First-principles data

## Zn2Au4Y3 in Amm2, No. 38
r²SCAN with spin-orbit coupling results
mean spin splitting at the Fermi level in r2SCAN: 91 meV